compound, space group, case, functional, Debye temperature from elastic constants [K], measured
stumpflite (PtSb), -, -, DFT-PBEsol, 203.8, -
gamma-molybdenum monocarbide, -, under 2.5 GPa, DFT-PBEsol, 827.3, MoC (phase not stated) at ambient pressure: Debye temperature 620 K
Rh2CuAl, P4/mmm, -, DFT (LDA), 440.6, -